crystal; method; result
chemisorbed O on 1 ML Pt/Ir(111); HSE06 (VASP); "adsorption energy of oxygen at a coverage of 1/4 ML -0.637 eV; differential Ead of O (θ from 1/4 to 1/2 ML) -0.044 eV; energy of adsorption of additional oxygen from 1/2 up to 1 monolayer coverage 1.32 eV; work function shift at 1/4 ML coverage 0.58 eV"
SiH(OH) insertion step at the H3Si–PH2 bond; OrbMol (a learned potential, on PBE0 structures); "precursor complex binding energy 22.92 kJ/mol; energy barrier of the insertion reaction 49.75 kJ/mol; energy change of the reaction -164.10 kJ/mol"